DFT results

RPA@r2SCAN predicts that ScHfTi4 (No. 174) (remark: doubtful: the cell and its end members may not have kept one structure) has a ΔE_mix vs. P-62m ScTi5 and P-62m ScHf5 of 17.05 meV/atom.